Pt4Ni5 (space group I4/mmm); MACE-MPA-0 (machine-learned potential); E_form -0.1 eV atom⁻¹
Cd₅Hg₂Te₇ (space group No. 160), under biaxial strain of -1.5% in the (0001) plane; PET-MAD-S 1.6 (machine-learned potential); volume 35 Å³/atom
Mg₂Ga₂S₅ (space group No. 164), +2% biaxial strain parallel to (0001), zero out-of-plane strain; HSE06+D3; calculated E_g 2.2 eV
Pb₄Cd₂Se₃Te₃ (space group No. 8); TM; calculated E_g 0.5 eV